DFT results

LAK on r2SCAN geometries gives an In atom (with a share of the trapped electrons; neighbours O at 2.11, 2.27, 2.32, 2.40 and 2.44 Å; nearest metal Ga at 2.65 Å; 2.29 Å from the defect) at an O vacancy holding one H (charge -1; as H on metal; the missing O was bonded to 3 In and 1 Ga; nearest metals Ga at 2.0 Å, Ga at 2.2 Å, In at 2.3 Å, In at 2.3 Å and In at 2.9 Å) in am-InGaZnO₄ (remark: such values missed their lab check, which had only other elements; a learned potential made the glass; metals trap two of the electrons, and in HSE06 such forms are almost never as stable as charge +1; includes a lasting rearrangement of the glass) a quadrupole coupling C_Q of ¹¹⁵In of -371 MHz and a field-gradient asymmetry η of 0.13.